LaN₂ in Fm3̄m / PET-OMat-S (machine-learned potential) (remark: doubtful: the cell is unstable against strain in DFT) / Hill shear modulus 48.14 GPa / Young's modulus (Voigt–Reuss–Hill average) 122.9 GPa / c11 173.0 GPa / c12 51.17 GPa / c44 41.10 GPa / Poisson's ratio (Voigt–Reuss–Hill average) 0.277
PtGeO in Pca2₁ / DFT-r2SCAN / Hill shear modulus 71.93 GPa / Young's modulus (Voigt–Reuss–Hill average) 188.2 GPa / Poisson's ratio (Voigt–Reuss–Hill average) 0.308 / aggregate compressional wave velocity V_P 4.804 km/s / transverse acoustic velocity v_T in polycrystalline form 2.529 km/s
TiCu₂Al in P6₃/mmc / PET-OMat-S (machine-learned potential) / Hill shear modulus 69.33 GPa / Young's modulus (Voigt–Reuss–Hill average) 176.4 GPa / c11 227.6 GPa / c12 95.82 GPa / c13 66.25 GPa / c33 248.6 GPa
dilanthanum tritelluride in Fddd / PET-OMat-S (machine-learned potential) / Hill shear modulus 12.73 GPa / Young's modulus (Voigt–Reuss–Hill average) 32.65 GPa / Poisson's ratio (Voigt–Reuss–Hill average) 0.282 / aggregate compressional wave velocity V_P 2.832 km/s / transverse acoustic velocity v_T in polycrystalline form 1.560 km/s / Θ_D (elastic) 149.0 K [lab value: La2Te3 (Th3P4-defect structure, I-43d): Debye temperature = 190 K]